Task: estimate the r2SCAN meta-GGA result for Tl substituting for In (next to 12 In) in In7Al (Fm-3m) (1 in 28) (remark: doubtful).
Answer: mean density of states in a window of roughly ±0.4 eV centred on EF 0.551 states/eV per atom

Task: estimate the r²SCAN+SOC result for LaPt₂Ge (Pnma).
Answer: mean density of states in a window of roughly ±0.4 eV centred on EF 0.338 states/eV per atom

Task: estimate the DFT (PBEsol) result for mercury replacing zinc (Hg_Zn) in Ti₂ZnN MAX phase (dopant: Hg, 25%).
Answer: mean density of states in a window of roughly ±0.4 eV centred on EF 0.537 states/eV per atom

Q: What does HSE06 hybrid DFT give for oxygen replacing nitrogen (O_N) (site 4 of 6) in TiVW₄N₆ (Pm) (substituted fraction x = 1/12)?
A: The mean density of states in a window of roughly ±0.4 eV centred on EF is 0.387 states/eV per atom.

Q: What does WC give for AuAl (P-6m2)?
A: The mean density of states in a window of roughly ±0.4 eV centred on EF is 0.294 states/eV per atom.

Task: estimate the rMS-RPBEl result for strontium replacing titanium (Sr_Ti) in AlB2-type titanium diboride (substituted fraction x = 1/8).
Answer: mean density of states in a window of roughly ±0.4 eV centred on EF 0.182 states/eV per atom

Q: What does HSEsol give for neutral zirconium on the aluminum site (Zr_Al) in Zr₅AlSb₃ (P6₃/mcm) (36-atom supercell)?
A: The mean density of states in a window of roughly ±0.4 eV centred on EF is 0.439 states/eV per atom.

Q: What does MS-PBEl give for TaIrCu₃Ni (R3m)?
A: The mean density of states in a window of roughly ±0.4 eV centred on EF is 0.600 states/eV per atom and the excess enthalpy over a mechanical mixture of F4̄3m TaIrCu₄ and F4̄3m TaIrNi₄ is 20.91 meV/atom.

Task: estimate the DFT (PBEsol) result for cobalt replacing vanadium (Co_V) (12-fold site) in LaVOSe₂ (C2/m) (substituted fraction x = 1/6).
Answer: mean density of states in a window of roughly ±0.4 eV centred on EF 0.564 states/eV per atom, spin polarization near the Fermi level 79.42 %, total spin magnetic moment of the cell 10.12 Bohr magnetons and maximum spin magnetic moment on a single atom 1.832 Bohr magnetons

Q: What does DFT-LDA give for AuSn3 (C2)?
A: The mean density of states in a window of roughly ±0.4 eV centred on EF is 0.447 states/eV per atom.

Q: What does HISS give for Ag₁₄GaGe (Amm2)?
A: The mean density of states in a window of roughly ±0.4 eV centred on EF is 0.237 states/eV per atom.

Task: estimate the r2SCAN meta-GGA result for palladium replacing silicon (Pd_Si) in 1T-silicon ditelluride (substituted fraction x = 1/9).
Answer: mean density of states in a window of roughly ±0.4 eV centred on EF 0.317 states/eV per atom